Computed values

Crystal	System	Functional	Remark	Quadrupole coupling C_Q of ⁶⁷Zn [MHz]
low-density a-InGaZnO4 model with ρ = 5.53 g·cm⁻³	Zn atom (bonded to 4 O; 2.74 Å from the defect) at interstitial H (charge -1; as a hydroxyl; nearest metals Ga at 2.3 Å, Zn at 2.4 Å, Zn at 2.7 Å, Ga at 2.8 Å and In at 2.9 Å)	HSE06 on r2SCAN geometries	such values missed their lab check; a learned potential made the glass; metals trap two of the electrons, and in HSE06 such forms are almost never as stable as charge +1; the sign means little, as η is near 1	-14.4